Calculated properties

## an isolated pair of neutral Re and Ir atoms, lowest electronic state found, spin-unrestricted
scalar-relativistic MP2 results
remark: unlike r2SCAN's
net number of unpaired spins at a separation of 1.8 Å: 0.00

## an isolated pair of neutral Ta and Pb atoms, lowest electronic state found, spin-unrestricted
scalar-relativistic ωB97M-V results
remark: unlike r2SCAN's
net number of unpaired spins at a separation of 1.6 Å: 1